Calculated properties

At the NEVPT2 level, zinc aluminate spinel shows a Co²⁺ ⁴T_1(F) absorption band energy of 0.99 eV and a Co²⁺ ⁴T_1(P) band position of 2.56 eV.
According to NEVPT2, HgGa2O4 (Fd-3m) has a Co²⁺ ⁴T_1(F) absorption band energy of 0.83 eV and a Co²⁺ ⁴T_1(P) band position of 2.45 eV.
At the NEVPT2 level, AgCdAlTe3 (Cm) shows a Co²⁺ ⁴T_1(F) absorption band energy of 0.67 eV and a Co²⁺ ⁴T_1(P) band position of 2.26 eV.
At the NEVPT2 level, CuHgSiPS₂ (C222₁) shows a Co²⁺ ⁴T_1(F) absorption band energy of 0.85 eV and a Co²⁺ ⁴T_1(P) band position of 2.37 eV.